formula, system, theory, remark, intrinsic coercive field from the path's steepest slope (forward) [MV/cm], intrinsic coercive field from the path's steepest slope (backward) [MV/cm]
"polar orthorhombic (Pca2_1) ZrO₂, Mg on 3.12% of cation sites, compensating O vacancies on 1.56% of O sites, uncompensated O vacancies on 1.56% of O sites", "zero stress, one Zr₃₁MgO₆₂ SQS supercell, coherent switching path through the t-phase", DFT-LDA, the same calculation in r2SCAN+rVV10 missed its lab check; real films switch at far lower fields, 8.8, 7.5